Computed values

According to GFN1-xTB (tight binding), Al3P2As in Pmn21 has an incompressibility of 69 GPa. At the rMGGAC level, Ag3SO4F in P-43m (under 8 GPa pressure) shows a computed minimum vertical band gap of 2.307 eV. At the WC level, Si5Ge in I-4m2 shows a computed Eg of 0.4 eV. At the DFT-PBEsol level, GaBP2 in Cm shows a directional harmonic mean hole mass ⟨1/mh*⟩⁻¹ of 0.331 m_0, a Hill shear modulus of 86.13 GPa, an E_Hill of 208.1 GPa, a maximum zone-centre phonon frequency ω_max of the modelled cell of 738.4 cm-1, a GaP–BP mixing energy (P63mc endmembers as reference) of 122.2 meV per atom and a νH of 0.208. At the DFT-HSE06 level, BaSr4Ca in P4/mmm (remark: without LO-TO splitting) shows a top zone-centre optical mode of 127 cm-1. At the DFT-PBEsol level, BaCaZn2Sn2 in P-3m1 (remark: doubtful) shows a c-axis Drude plasma frequency of 2.482 eV and a bulk resistivity × MFP, c direction of 46.23 10⁻¹⁶ Ω m². According to DFT (LDA), BePbGe2P4 in I-4 (remark: doubtful: it includes the strain energy of another functional's geometry) has a ΔHf of 0.1 eV atom⁻¹. At the DFT-HSE06 level, CoPt3 in C2/m (under biaxial strain of +3.6% in the (001) plane, other dimensions fixed) (remark: without LO-TO splitting) shows a top zone-centre optical mode of 175 cm-1. At the DFT-r2SCAN level, chalcopyrite BeSnP2 shows an elastic constant C33 of 133.0 GPa, an elastic constant C44 of 67.38 GPa, a νH of 0.217, a polycrystalline P-wave velocity of 6.209 km/s, a transverse elastic wave velocity in the polycrystal of 3.733 km/s and a θD from elastic constants of 453.8 K. At the DFT-PBEsol level, YSc2Rh3 in P4/mmm shows an average volume per atom of 17 Å³/atom. At the HSE06+D3(BJ) level, PtSSe in C2/m ((100) biaxial strain, ε = +2.4%) shows a computed Eg of 0.8 eV. At the GW (G0W0 from HSE06) level, Zn4As2IBr in I-4 ((100) biaxial strain, ε = +1.6%) shows a computed Eg of 2.5 eV. At the DFT-PBEsol level, MgGa2Se3Te in P1 (-0.75% uniaxial strain along [010]) (remark: without LO-TO splitting) shows a top zone-centre optical mode of 279 cm-1. At the MACE-MPA-0 (machine-learned potential) level, SrLaAgAl in F-43m shows a lowest optical phonon frequency at Γ (imaginary shown as negative) of 57.68 cm-1. At the rVV10 level, L12 CrPt3 (remark: without LO-TO splitting) shows a top zone-centre optical mode of 193 cm-1. According to PET-OMat-S (machine-learned potential), Ta2Se3 in P21/m (-1% biaxial strain in the (010) plane) (remark: without LO-TO splitting) has a top zone-centre optical mode of 277 cm-1.